formula	symmetry	functional	remark	mixing energy relative to Cs₂ScTlCl₆ and Rb₂ScTlCl₆ in the Fm3̄m structure [meV per atom]
CsRbScTlCl₆	F4̄3m	PBE	doubtful: it includes the strain energy of another functional's geometry	0.030